First-principles data

| compound | symmetry | case | method | result |
|---|---|---|---|---|
| ZrCrB | P4/nmm, no. 129 | - | PBEsol+DMFT | maximum dynamically screened moment of a d shell in the paramagnetic state 0.081 μB; maximum short-time (τ = 0) d-shell moment 1.870 μB; quasi-particle mass in units of the bare band mass 1.083 |
| Rb2NbF6 | P-3m1, no. 164 | point defect O_F, with 16.7% oxygen | PBEsol+DMFT | maximum dynamically screened moment of a d shell in the paramagnetic state 0.000 μB; maximum short-time (τ = 0) d-shell moment 1.268 μB |
| Fe5Al2Si | Fmmm | In substituting for Si, 1 in 4 | PBEsol+DMFT | maximum dynamically screened moment of a d shell in the paramagnetic state 2.095 μB; maximum short-time (τ = 0) d-shell moment 2.456 μB |
| AgNi2GaF8 | Cmmm | (100) surface, 10.0 Å film | PBEsol+DMFT | maximum dynamically screened moment of a d shell in the paramagnetic state 1.948 μB; maximum short-time (τ = 0) d-shell moment 1.962 μB |
| RuBiO4(001) surface | P21/c, no. 14 | 3.7 Å thick film | PBEsol+DMFT | maximum dynamically screened moment of a d shell in the paramagnetic state 0.366 μB; maximum short-time (τ = 0) d-shell moment 1.736 μB; quasi-particle mass in units of the bare band mass 1.322 |
| Fe6GaGe | P4/mmm, no. 123 | point defect Si_Ge, site fraction 1/4 | PBEsol+DMFT | maximum dynamically screened moment of a d shell in the paramagnetic state 1.782 μB; maximum short-time (τ = 0) d-shell moment 2.325 μB |
| MgCrAlO4 | Imma, no. 74 | - | PBEsol+DMFT | maximum dynamically screened moment of a d shell in the paramagnetic state 2.904 μB; maximum short-time (τ = 0) d-shell moment 3.030 μB |
| CsMnF4 | P4/n, no. 85 | point defect Ni_Mn, site fraction 1/4 | PBEsol+DMFT | maximum dynamically screened moment of a d shell in the paramagnetic state 3.911 μB; maximum short-time (τ = 0) d-shell moment 3.966 μB |
| BaNiO3 | P63mc, no. 186 | - | PBEsol+DMFT | maximum dynamically screened moment of a d shell in the paramagnetic state 0.000 μB; maximum short-time (τ = 0) d-shell moment 1.181 μB |
| ZnC | P63/mmc, no. 194 | point defect Ni_Zn, with 25% nickel | PBEsol+DMFT | maximum dynamically screened moment of a d shell in the paramagnetic state 0.202 μB; maximum short-time (τ = 0) d-shell moment 0.964 μB |
| CaRhGeSi2(100) surface | I4mm, no. 107 | 4.2 Å thick film | PBEsol+DMFT | maximum dynamically screened moment of a d shell in the paramagnetic state 0.055 μB; maximum short-time (τ = 0) d-shell moment 1.134 μB; quasi-particle mass in units of the bare band mass 1.037 |
| ZrVSb(001) surface | I4/mmm, no. 139 | 14.3 Å thick film | PBEsol+DMFT | maximum dynamically screened moment of a d shell in the paramagnetic state 0.380 μB; maximum short-time (τ = 0) d-shell moment 1.879 μB; quasi-particle mass in units of the bare band mass 1.317 |
| NbMo2CrN2 | P4mm | - | PBEsol+DMFT | maximum dynamically screened moment of a d shell in the paramagnetic state 2.053 μB; maximum short-time (τ = 0) d-shell moment 2.637 μB |
| Fe2PtPdSiGe | P4mm, no. 99 | - | PBEsol+DMFT | maximum dynamically screened moment of a d shell in the paramagnetic state 1.689 μB; maximum short-time (τ = 0) d-shell moment 2.237 μB; quasi-particle mass in units of the bare band mass 3.906 |
| cubic SrFeO3 | - | point defect Zr_Sr, site fraction 1/7 | PBEsol+DMFT | maximum dynamically screened moment of a d shell in the paramagnetic state 4.117 μB; maximum short-time (τ = 0) d-shell moment 4.225 μB |
| Heusler MnCo2Si | - | point defect In_Co, with 25% indium | PBEsol+DMFT | maximum dynamically screened moment of a d shell in the paramagnetic state 3.026 μB; maximum short-time (τ = 0) d-shell moment 3.286 μB |